Computed values

an O vacancy in amorphous In2O3, Fermi level at the conduction band minimum, against ½O2 | HSE (remark: a learned potential made the glass; not checked against measurements) | standard deviation over samples of the lowest formation energy plus long-range migration barrier (charge +2) 0.28 eV
rutile-phase TiO2 containing 2 Al in place of Ti and 1 vacant O site per 8 formula units, lowest arrangement found, (110) film clamped to the lattice of IrO2, space group Cm | DD-PBE0 on r2SCAN+rVV10 geometries (remark: not checked against measurements) | calculated band gap 3.85 eV
Si(100)-(2×1), with one OH and one H on each dimer, and every OH on the same side of the row, (dimethylamino)trimethylsilane adsorbed, 1.18 nm² cell | HSE06-D3(BJ)//r2SCAN+rVV10 (remark: not checked against measurements) | molecular adsorption energy (negative if bound) -0.84 eV
asymmetric 66° (3 -2 5)/(-4 -1 5) bicrystal boundary in NiSi (MnP prototype) | GGA-PBEsol (remark: not checked against measurements; a lower structure may exist; may depend on the cell's size) | grain boundary energy 1.1 J/m²
interstitial F in a non-crystalline In-Ga-Zn mixed oxide (In:Ga:Zn = 2:1:1 by moles of metal), charge -1, as a fluoride ion, with F bonded to Zn at 2.10 Å, Zn at 2.19 Å, In at 2.26 Å | r²SCAN (remark: a learned potential made the glass) | highest harmonic wavenumber of the defect's atoms, with the host held 314 cm-1 | Bader charge of that F -0.80 e
amorphous GaZnO_x (Ga/Zn = 1/1), O atom (neighbours Ga at 1.83 Å (which has 3 O), Ga at 1.85 Å (4 O), Zn at 1.91 Å (4 O); 2.95 Å from the defect) at an O vacancy (charge +1; the missing O was bonded to 1 Ga and 2 Zn; nearest metals Ga at 1.8 Å, Zn at 2.1 Å, Zn at 2.2 Å, Ga at 2.9 Å and Ga at 3.3 Å) | LAK on r2SCAN geometries (remark: a learned potential made the glass; this form is never the stable one in HSE06) | net s spin on the atom (in its PAW sphere) 0.011 electrons | net p spin on the atom (in its PAW sphere) 0.051 electrons
neutral C atom interacting with a neutral Ge atom in vacuum, lowest electronic state found | scalar-relativistic r2SCAN | highest occupied orbital energy (1.5 Å apart) -6.40 eV
amorphous SiO2 surface bearing 4.1 OH groups per nm², reaction O-H* + Ru(chd)(CO)3 → O-Ru(CO)3(chd·H)* (Ru(chd)(CO)3 = tricarbonyl(1,3-cyclohexadiene)ruthenium) at a full inhibitor layer of acetic acid (bound by AcOH + OH* → C2H3O2* + H2O; 3.4 per nm²), 1.45 nm² cell | ωB97M-V//r2SCAN+rVV10 (remark: not checked against measurements; one patch of a glass that a learned potential made; the slab has a lower form) | transition-state energy (relative to the separated reactants) 2.53 eV | activation barrier (from the adsorbed state) 3.33 eV | shift of the transition-state energy by the inhibitor (inhibited less uninhibited surface, each at its best site) 2.63 eV | reaction energy (from the separated reactants to the adsorbed products) 1.21 eV
CoCp(CO)2 adsorbed on hydroxylated anatase TiO2(001), with 4.7 terminal OH per nm², coverage 0.78 per nm², intact | r2SCAN+rVV10 (remark: the real surface's reconstruction is left out) | shortest hydrogen bond (O-H···O, from the surface's H to the acceptor) 2.09 Å | largest change in C-C bond length on adsorption 0.038 Å | largest change in Co-C bond length on adsorption 0.037 Å
zinc-blende gallium phosphide, Mo replacing Ga (MoGa), charge -1 | GGA-PBEsol (remark: from a small supercell, whose images affect the defect strongly) | on-site force constant of Mo (in any direction) 20.2 eV/Å²
amorphous InGaZnO4 (a-InGaZnO4), Zn atom (neighbours O at 1.92, 1.94 and 1.99 Å; nearest metal Ga at 2.90 Å; 4.47 Å from the defect) with the most spin in its sphere at an O vacancy holding one H (charge 0; as H on metal; the missing O was bonded to 3 In and 1 Ga; nearest metals Ga at 1.7 Å, In at 2.0 Å, In at 2.3 Å, In at 2.5 Å and Ga at 3.4 Å) | r²SCAN (remark: a learned potential made the glass; this form is never the stable one in HSE06) | net s spin on the atom (in its PAW sphere) 0.076 electrons | net p spin on the atom (in its PAW sphere) 0.062 electrons | net d spin on the atom (in its PAW sphere) -0.002 electrons
amorphous InZnO_x (In/Zn = 1/1), In atom (neighbours O at 2.09, 2.11, 2.11, 2.19 and 2.19 Å; nearest metal Zn at 3.00 Å; 2.99 Å from the defect) at interstitial H (charge 0; as H on metal; nearest metals Zn at 1.7 Å, Zn at 1.8 Å, In at 3.0 Å, In at 3.1 Å and Zn at 3.2 Å) | HSE06 on r2SCAN geometries (remark: a learned potential made the glass; the structure isn't a minimum in HSE06; this method's Ga and In couplings were 30 to 70% too small in two measured radicals; the isotropic part lacks core polarization; this form is never the stable one in HSE06) | isotropic ¹¹⁵In hyperfine coupling -47.5 MHz | principal ¹¹⁵In hyperfine value (smallest in size) -46.1 MHz | principal ¹¹⁵In hyperfine value (middle in size) -47.0 MHz | principal ¹¹⁵In hyperfine value (largest in size) -49.6 MHz
Ru (hcp) sigma-7 (21-30)[0001] symmetric tilt boundary containing Cl, one solute atom per 0.61 nm² | GGA-PBEsol (remark: the same calculation in r2SCAN missed its lab check) | segregation energy from a substitutional site in bulk Ru (negative if bound) (most stable site) -2.10 eV
hexagonal vanadium disilicide (VSi2) [P6_222, #180], Pt replacing Si (Pt_Si) | RPBE + defect scattering theory (remark: not checked against measurements; only the initial slope, as a whole at.% may add far less) | residual resistivity in the dilute limit (averaged over directions) 65.2 μΩ cm per at.%
the gas-phase dissociative electron attachment e⁻ + AsF2Cl → AsFCl + F⁻ | PBE0-D3(BJ)//ωB97X-D3(BJ) (remark: not checked against measurements) | thermochemical threshold energy at 0 K 1.38 eV
4H-silicon carbide [P6_3mc, #186], Ge–F defect pair (GeSi–FC), 4H polytype, charge +3, Cs symmetry, atom: the defect's F, with 3 Si as neighbours | r²SCAN | on-site force constant (stiffest axis, with all other atoms held) 5.45 eV/Å² | on-site force constant (middle axis, with all other atoms held) 4.06 eV/Å² | on-site force constant (softest axis, with all other atoms held) 2.89 eV/Å²
La on the Zr sublattice paired with a missing O atom at the 180° ferroelectric domain wall on (100) in polar orthorhombic (Pca2₁) ZrO2, with the tetragonal pattern reversed and the polar layers in register, charge +1, defect at (0, 0, 0) and (0.25, -0.25, -0.25) of the non-polar parent's cell, 3-fold O site, one defect per 51 Å² of wall | PBEsol on r2SCAN+rVV10 geometries (remark: not checked against measurements; uncorrected for its images' field, which can attract the wall) | size of its energy difference between the two domains 0.112 eV
an isolated pair of neutral Sr and Lu atoms, lowest electronic state found | scalar-relativistic r2SCAN | energy of the next electron configuration found above the lowest (1.4 Å apart) 0.11 eV | energy of the next electron configuration found above the lowest (1.5 Å apart) 0.26 eV | energy of the next electron configuration found above the lowest (1.6 Å apart) 0.55 eV | energy of the next electron configuration found above the lowest (1.8 Å apart) 0.47 eV | energy of the next electron configuration found above the lowest (2.2 Å apart) 0.28 eV | energy of the next electron configuration found above the lowest (2.4 Å apart) 0.48 eV
amorphous Ta2O5 surface bearing 4.7 OH groups per nm², reaction MoCl5 → MoCl4* + Cl* at a full inhibitor layer of butanethiol (bound by BuSH + OH* → C4H9S* + H2O; 3.1 per nm²), less one molecule per cell,, 1.27 nm² cell, gas at 10 Pa | transition-state theory on r2SCAN+rVV10 (remark: not checked against measurements; from a constrained structure, not a true saddle; one patch of a glass that a learned potential made; the constraint may raise the top; the slab has a lower form; the top lies beyond the product, and no barrier on the way was located; with estimated vibrations) | log10 of the prefactor of the reaction from the adsorbed state in s⁻¹ (400 °C) 13.5
gas-phase negative ion formation via e⁻ + PO2I → PO2⁻ + I | r2SCAN-D4//ωB97X-D3(BJ) (remark: not checked against measurements) | thermochemical threshold energy at 0 K -0.92 eV
neutral Co atom interacting with a neutral Pb atom in vacuum, lowest electronic state found, relative to the separate atoms | scalar-relativistic PBE0 (remark: not checked against measurements) | interaction energy (0.8 Å apart) 481.1 eV | interaction energy (0.9 Å apart) 297.6 eV
CoSi2(111) (bare, Si-Co-Si termination), surface Si atom (bonded to H, 3 Co and 3 Si; level with the adsorbate-free surface's top heavy atom) beside reacted AlHMe2 (split into CH3Al (on Co and Si), H (on Co and Si) and CH3 (on Si)), coverage 0.91 per nm² | r2SCAN on r2SCAN+rVV10 geometries (remark: other products may be lower) | Bader charge of Si (ground state) 0.79 e | Bader charge of Si (with the core hole, counting its charge) -0.23 e
AlMe3 adsorbed on bare amorphous HfO2, coverage 0.84 per nm², intact | r2SCAN+rVV10 (remark: not checked against measurements; one small patch, and a learned potential made the glass; counts from the monomer, though the vapour can be largely dimers) | adsorption energy (negative if bound) -2.53 eV
dipolar dissociation (DD) channel e⁻ + CClBr2I → Cl⁻ + [CBr2I]⁺ + e⁻ (gas phase) | B2GP-PLYP-D3(BJ)//ωB97X-D3(BJ) (remark: not checked against measurements) | thermochemical threshold energy at 0 K 6.90 eV